Calculated properties

Formula  System  Functional  Remark  log10(R_Ru(0001)/R_HfO2) for uptake at 150 °C  log10(R_Ru(0001)/R_HfO2) for uptake at 250 °C  log10(R_Ru(0001)/R_HfO2) for uptake at 350 °C
clean ruthenium (0001) versus OH-terminated amorphous HfO2 (6.7 OH/nm²)  initial uptake of (cyclopentadienyl)tris(dimethylamido)hafnium after the inhibitor N,N-dimethylaniline (100 Pa; a full layer wherever it stays), 10 Pa precursor partial pressure  transition-state theory on rev-vdW-DF2//r2SCAN+rVV10 (no better than guessing on published processes)  this method missed its lab check on sticking probabilities; first steps on ideal surfaces, not a film's selectivity; one patch of a glass that a learned potential made; this approach missed its lab check on selectivity; uptake on Ru(0001) may be too high  -18.4  -17.0  -15.7